Computed values

β-phase Si$_3$N$_4$ (10$\bar{1}$0) surface with areal densities of 4.5 NH$_2$/nm² and 4.5 NH/nm², band of the Si-N stretch of NH2 bonded to Si (3 modes per cell), 1.3 nm² supercell by PBEsol (remark: not checked against measurements; rough, from few k-points) → infrared intensity (per cell, summed over both in-plane directions) 41 km/mol
amorphous In-Ga-Zn-O (In:Ga:Zn = 2:3:1), Ga atom (neighbours O at 1.84, 1.85 and 1.86 Å; H at 1.56 Å; nearest metal Ga at 3.13 Å; 1.56 Å from the defect) at an O vacancy holding two H (charge 0; as two H on metals; the missing O was bonded to 1 In and 2 Ga; nearest metals Ga at 2.0 Å, In at 2.1 Å, Ga at 2.5 Å, In at 3.0 Å and Ga at 3.4 Å) by r2SCAN ΔSCF (remark: not checked against measurements; a learned potential made the glass) → core-level Ga 2p binding-energy shift (relative to its element's mean in the defect-free film) -0.37 eV
elementary step Zr(CH$_3$C(CH$_2$)CH$_3$)F$_3$* → ZrF$_3$* + CH$_3$C(CH$_2$)CH$_3$* on Al-terminated D0_23 ZrAl$_3$(110) by RPBE//rev-vdW-DF2 (remark: this method puts whole depositions too far uphill) → reaction energy (each species adsorbed separately) 0.42 eV
a Ge dangling bond (backed by two Si and one Ge) near the interface of SiO2 on relaxed Si0.5Ge0.5(001), 1.4 Å into the Si0.5Ge0.5 from interface 1, total charge 0, reaction: Ge-H + H2O → Ge-OH + H2 by r2SCAN+rVV10 + transition-state theory with a kT/h prefactor (remark: one path at one site in one model; not checked against measurements) → log10 of the zero-point-corrected forward rate per second (at 125 °C) -4.3, log10 of the zero-point-corrected forward rate per second (at 400 °C) 2.9, log10 of the zero-point-corrected reverse rate per second (at 125 °C) -1.1, log10 of the zero-point-corrected reverse rate per second (at 400 °C) 4.9
SiO$_2$(101) (α-cristobalite, 4.9 single silanols/nm²), band of the bend of OH bonded to Hf (mixed with the motion of the slab's own bonds; torsion of OH bonded to Si; one mode per cell) at the reacting site before the step Hf-O-H* + ZnEt2 → Hf-O-ZnEt* + C2H6 (earlier: HfCl4 binds at O-H and loses Cl as HCl, then H2O replaces the grafted group's Cl with OH, releasing HCl (three times)), 1.6 nm² supercell by r2SCAN+rVV10 (remark: less sure, as it couples to atoms that were held) → share of the named motion in the band 41 %
one O$_2$ molecule on free-standing graphene with an O_4V_2 defect (a divacancy whose 4 rim atoms are O) by HSE06-D3(BJ) on r2SCAN+rVV10 geometries (remark: r2SCAN+rVV10 missed its lab check on the few such cases measured; may not be converged; one such state, which may not be the lowest) → energy relative to the free gas (chemisorbed) 0.59 eV
perovskite BaZrO$_3$ with 2 substitutional Nb_Zr and 1 V_Ba in 8 formula units, most stable ordering found, relaxed to zero stress, space group R$\bar{3}$m, pc axes ordered a ≤ b ≤ c, single domain at 0 K, clamped lattice by r2SCAN+rVV10 with PBEsol's Born charges and ε∞ (remark: not checked against measurements) → permittivity between fields of ±1 MV/cm (along c) 73.0, polarization induced by 1 MV/cm (along c) 6.38 μC/cm², energy density stored at 1 MV/cm (along c) 3.04 J/cm³
4H-SiC, (N$_{\mathrm{i}}$–N$_{\mathrm{i}}$) defect complex, 4H polytype, -2 charge state, C site with 4 Si neighbors at 1.88–1.90 Å by r2SCAN (remark: such values missed their lab check) → initial-state C 1s binding-energy shift from the perfect crystal (one atom 0.9 Å from the defect's centre) 0.13 eV, initial-state Si 2p binding-energy shift from the perfect crystal (one atom 1.4 Å from the defect's centre) -1.30 eV, initial-state Si 2p binding-energy shift from the perfect crystal (one atom 2.3 Å from the defect's centre) -1.20 eV, initial-state Si 2p binding-energy shift from the perfect crystal (one atom 2.4 Å from the defect's centre) -1.20 eV, initial-state C 1s binding-energy shift from the perfect crystal (one atom 2.5 Å from the defect's centre) -1.61 eV, initial-state C 1s binding-energy shift from the perfect crystal (one atom 2.6 Å from the defect's centre) -1.60 eV
BN [P6$_3$/mmc, #194], layered hexagonal form, shear on (0001) in [2$\bar{1}$$\bar{1}$0], remaining stress components zero by r2SCAN+rVV10 → true shear stress (at 1.4% shear strain) 0.09 GPa, true shear stress (at 3.5% shear strain) 0.21 GPa, true shear stress (at 7% shear strain) 0.35 GPa, true shear stress (at 8.8% shear strain) 0.40 GPa, true shear stress (at 10.5% shear strain) 0.41 GPa, true shear stress (at 12.2% shear strain) 0.40 GPa
pristine (110) face of RuO$_2$, ordered monolayer of the thiol C12H26S (R-SH → RS* + H*, R = dodecyl, H* on a surface anion) by optB88-vdW on rev-vdW-DF2 geometries (remark: not checked against measurements; r2SCAN+rVV10's magnetism here may be an artefact; a small difference, which magnifies errors; at one density or more, a packing that reacted further is lower, so the layer may not last; at one density or more, without spin, though the layer may be magnetic) → reaction energy per added molecule (on going from 3.40 to 5.10 per nm², negative if favourable) -2.5 eV
near-interface O interstitial in the o-Hf$_{0.5}$Zr$_{0.5}$O$_2$(100)/a-SiO$_2$ stack, host a-SiO$_2$, depth from interface 1: 4.4 Å, bonded neighbors: 2 Si at q = 0, 2 Si at q = -2 by HSE06 (remark: one site in one model; the defect moves or rebonds away from this site; this method missed its lab check; includes rebonding) → vertical level above valence band of orthorhombic Hf0.5Zr0.5O2 (charge -1 to 0) 0.33 eV, relaxation energy after the vertical transition (charge -1 to 0) 2.70 eV, mass-weighted displacement ΔQ between the charge states (0/-1) 6.9 amu^½ Å
gaseous CH3N(CH3)Si(N(CH3)2)(SiHCl2)N(CH3)CH3 by ωB97X-D3(BJ) → dipole moment 3.30 D
H-covered Si(110) (one H on each first-layer Si) after incorporating 1.6 HF units per nm² of surface, recoil ejection of F from the surface, primary knock-on atom F in the topmost position, 1 F–Si bond to the slab, directed along the normal toward vacuum, 1.25 nm² cell, 0 K by r2SCAN molecular dynamics (remark: not checked against measurements; may be off, as the trajectory didn't conserve energy well) → outward kinetic energy left to the F2(SiH) once it has escaped (estimated after a recoil of 5.33 eV) 0.26 eV
Ti$_5$Si$_3$-on-Ti$_5$Si$_3$(0001) thermal ALD (Si/Ti-terminated starting surface, TiCl$_4$ pulse, then Si$_2$Cl$_6$ pulse, then H$_2$ pulse), doses: 10 Pa for 2 s then 100 Pa for 10 s then 100 Pa for 10 s, with 5 s purges by a mean-field microkinetic model on optB88-vdW//rev-vdW-DF2 (worse than guessing on published processes) (remark: this model missed its lab check; some by-products' volatility is assumed; etching; that may be false, as this functional puts deposition too far uphill; the amount may depend on the film's assumed reach) → net Si growth per cycle (300 °C) -2.5 atoms/nm², net Ti growth per cycle (300 °C) -4.2 atoms/nm², net Si growth per cycle (400 °C) -5.6 atoms/nm², net Ti growth per cycle (400 °C) -9.4 atoms/nm²
the reaction Ni(Me-amd)2* → Ni(CH3NC(CH3)NCH2)(Me-amd)* + H* on Ni/Si-terminated NiSi(010) (axes b < a < c), Me-amd: N,N'-dimethylacetamidinate by harmonic transition-state theory on rev-vdW-DF2 (remark: this method missed its lab check on barriers; the surface itself rearranges; the barrier may be too low, as DFT didn't follow the whole path) → log10 of the forward rate constant in s⁻¹ (200 °C) 3.6, log10 of the forward rate constant in s⁻¹ (300 °C) 5.3, log10 of the forward rate constant in s⁻¹ (400 °C) 6.5, log10 of the backward rate constant in s⁻¹ (300 °C, per site at unit coverages) 1.4, log10 of the reaction probability per collision from the gas (300 °C) 0.0
amorphous ternary oxide containing indium and zinc in a mole ratio of 2 to 1, O atom (bonded to 2 In and 2 Zn; 2.87 Å from the defect) at an O vacancy with one H 2.7 Å away (charge -1; as H on metal; the missing O was bonded to 3 In and 1 Zn; the metals nearest to the vacant site are In at 1.5 Å, In at 2.1 Å, Zn at 2.2 Å, In at 2.4 Å and In at 3.7 Å) by r2SCAN (remark: such values missed their lab check; a learned potential made the glass; it may ionize in a larger cell; metals trap two of the electrons, and in HSE06 such forms are almost never as stable as charge +1; the sign means little, as η is near 1) → quadrupole coupling C_Q of ¹⁷O 2.46 MHz, field-gradient asymmetry η 0.94
gas-phase insertion reaction of SiF$_2$ with NiCl$_2$ giving Ni(SiClF$_2$)Cl by transition-state theory with Eckart tunneling on ωB97M-V//ωB97X-D3(BJ) (remark: this method missed its lab check on rates; in ωB97M-V at 300 °C it's limited by collisions, so only an upper bound; needs a change of spin, so may be far slower; overstated, as the saddle lies below the reactants; may be far slower at low pressure) → log10 of the rate constant in cm³ molecule⁻¹ s⁻¹ (100 °C, triplet path, high-pressure limit) -9.5, log10 of the rate constant in cm³ molecule⁻¹ s⁻¹ (200 °C, triplet path, high-pressure limit) -9.4, log10 of the rate constant in cm³ molecule⁻¹ s⁻¹ (300 °C, triplet path, high-pressure limit) -9.4, log10 of the rate constant in cm³ molecule⁻¹ s⁻¹ (400 °C, triplet path, high-pressure limit) -9.4
θ-Al2O3 [C2/m], Ga on Al's site next to a vacancy of O, charge +1, spin 1/2, on the Al site with 4 O at a mean 1.77 Å and the O site with 3 Al at a mean 1.83 Å, about Cs symmetry, nucleus: Ga with 3 O at 1.83 to 1.87 Å, part of the defect and with the most spin by r2SCAN on HSE06 geometries (remark: this charge is never the stable one) → quadrupole coupling eQVzz/h of ⁶⁹Ga 14.7 MHz, net spin on the atom (in its Voronoi cell) 0.480 electrons
Y-for-Ta substitution in amorphous Ta$_{50}$Si$_{20}$N$_{30}$, mean value over the sites sampled by RPBE on r2SCAN geometries (remark: not checked against measurements; a learned potential made the glass) → substitution energy (against bulk Y and bulk Ta) -0.19 eV
gaseous Y(NEtMe)2(OH), name: bis(ethylmethylamido)(hydroxo)yttrium by ωB97M-V without VV10//ωB97X-D3(BJ) → dipole moment 0.69 D
HI adsorbed on Ir(111) precovered with 13.6 F per nm², 1.03 nm² cell by r2SCAN+rVV10//rev-vdW-DF2 (remark: the same calculation in rev-vdW-DF2 missed its lab check on clean surfaces; an adsorbed state may be short-lived) → adsorption energy (negative if bound) -1.82 eV
amorphous SiOₓ with x = 1.75 (modelled as Si40O70), reaction Si-Si + HBr → Si-Br + H-Si of one molecule with one Si-Si bond, at one 2.32 Å bond picked as typical, with the attacked Si bonded to 3 O and 1 Si, and the leaving Si to 2 O and 2 Si at angles of 106°, 106° and 117° to the bond by r2SCAN on r2SCAN+rVV10 geometries (remark: the same calculation in r2SCAN+rVV10 missed its lab check on reaction energies; the glass is a bond-switching model; other bonds change too) → reaction energy (from the free gas and the empty glass, negative if favourable) 2.43 eV
the reaction MoH2Cp2* + H* → MoH2(Cp)* + CpH* on Mo(110) by harmonic transition-state theory on optB88-vdW//rev-vdW-DF2 (remark: the same calculation in rev-vdW-DF2 missed its lab check on barriers; an adsorbate's ring lies on the surface, and has nearly left its metal; the saddle is only one stage's, and another may be higher; the barrier may be far too high, as the path may not begin at the reactant's lowest pose; DFT didn't follow the whole path) → log10 of the forward rate constant in s⁻¹ (200 °C, per site at unit coverages) 1.1, log10 of the forward rate constant in s⁻¹ (300 °C, per site at unit coverages) 3.2, log10 of the forward rate constant in s⁻¹ (400 °C, per site at unit coverages) 4.7
hydroxylated hexagonal La2O3(0001), with 10.0 OH per nm², surface O atom (bonded to H and 2 La, and to Ta of the adsorbate; 0.1 Å above the adsorbate-free surface's top heavy atom) beside the adsorbed product of the step O-Ta(NtBu)(NEt2)2* + H2O → O-Ta(NtBu)(NEt2)(OH)* + HNEt2 (earlier: Ta(NtBu)(NEt2)3 binds at O-H and loses NEt2 as HNEt2), coverage 0.83 per nm² by r2SCAN+rVV10 (remark: one of several forms of this termination; the surface is metastable, as it has a lower form; the product may have lower forms) → bond length O-H 0.96 Å, shortest bond length O-La 2.58 Å, longest bond length O-La 2.59 Å, bond length O-Ta (to the adsorbate) 2.21 Å
clean cation-polar (A) GaAs(111)-2×2 surface, reaction Sb(CH3)3(g) → Sb(CH3)2* + CH3* (dissociative adsorption; Sb(CH3)2 goes to the Ga atom and CH3 to the As atom) at two bonded surface atoms (bare Ga and bare As), surface cell area 1.66 nm² by r2SCAN+rVV10 → length of the new Sb-Ga bond in the product 2.64 Å, length of the new C-As bond in the product 1.98 Å
hydroxylated bixbyite Y$_2$O$_3$(111) (3.1 bridging OH nm⁻²), reaction O-H* + O-Y(C5H5)2* → (O)2Y(C5H5)* + CpH (later ligand exchange; following O-H* + YCp3 → O-Y(C5H5)2* + CpH; the grafted Y is bonded to one O and one OH of the surface), surface cell area 1.94 nm² by r2SCAN+rVV10 (remark: not checked against measurements; includes a rearrangement after desorption) → desorption energy of the gaseous product -0.08 eV
hydroxylated wurtzite ZnO(0001), with 5.6 bridging OH per nm², I atom (bonded to Si; accepting an H bond from O) of intact adsorbed SiH2I2, coverage 0.92 per nm² by r2SCAN ΔSCF on r2SCAN+rVV10 geometries (remark: its lab check passed, but had no case like this; the slab has an unscreened polarization field; the slab's own field lowers the top's lines by roughly 0.2 eV against the substrate's; at best metastable, as a reacted form is lower; a bond of the surface opens) → core-level I 3d5/2 binding energy (from the vacuum level of the adsorbate-free surface, calibrated to one measured line) 621.81 eV
added Si atom in a-Ta$_{39}$Al$_{14}$N$_{47}$, starting positions at the largest voids, after relaxation, mean over sites by PBEsol on r2SCAN geometries (remark: not checked against measurements; a learned potential made the glass) → solution energy (against bulk Si) 1.36 eV
amorphous In-Ga-Zn-O (In:Ga:Zn = 3:1:1), O atom (bonded to 3 In and 1 Zn; 3.92 Å from the defect) at an O vacancy (charge +2; the missing O was bonded to 3 In; nearest metals In at 2.2 Å, In at 2.5 Å, In at 3.1 Å, Ga at 3.5 Å and In at 3.5 Å) by LAK on r2SCAN geometries (remark: such values missed their lab check; a learned potential made the glass) → quadrupole coupling C_Q of ¹⁷O -2.36 MHz
zinc-blende InP, Ru$_{\mathrm{In}}$ defect, net magnetization 0 μB (q = +1), 1 μB (q = 0) by r2SCAN + one-dimensional multiphonon theory with HSE06 coupling (remark: from an extrapolated curve; other routes probably dominate; such values missed their lab check badly, and real capture can be far faster) → direct multiphonon capture cross-section at 300 K (electron capture at charge +1) 5.6e-17 cm²
NiAl [Pm$\bar{3}$m, #221], Ir$_{\mathrm{Al}}$ defect by PBEsol on r2SCAN geometries (remark: not checked against measurements) → solution energy (against bulk Ir and bulk Al) 1.49 eV
atomic B on the Mo/Si-terminated tetragonal MoSi2(110) surface, B at its most stable site, 1.9 atoms/nm² by rev-vdW-DF2 → largest displacement of a host atom 0.23 Å, strain energy of the host lattice 0.46 eV